Computed values

DFT-r2SCAN predicts that Ti4Si5Ge3 (Cm) (on the lattice of Zr4Si5Ge3) has a DOS near E$_{F}$ (about ±0.4 eV) of 0.402 states/eV per atom.